DFT results

PBEsol predicts that orthorhombic Rh₇MoNb₈ [Fmmm] (two dopants in close proximity) has a near-Fermi-level density of states (DOS, window half-width ≈ 0.4 eV) of 0.907 states/eV per atom.
N12 gives neutral Se_{S} (next to 1 Mo and 2 Ta) in orthorhombic MoTaS₂Se₂ [Pmc2₁] (24-site supercell, all Δμ = 0 relative to the elemental phases) (remark: doubtful: it includes the strain energy of another functional's geometry) an energy of formation of 0.32 eV.
Experimentally, undoped ZnSnO3 (R3c) has a band gap of 3.4 eV. HSE06 predicts that Te_{Sn} in LiNbO3-type zinc metastannate (1 out of 8) has a computed widest band gap in the vicinity of the Fermi level of 2.085 eV and a computed E_LUMO − E_HOMO of 2.085 eV.
PBEsol predicts that trigonal ordered KPbAs₀.₅Sb₀.₅ [P3m1] has a Debye temperature from elastic constants of 150.4 K.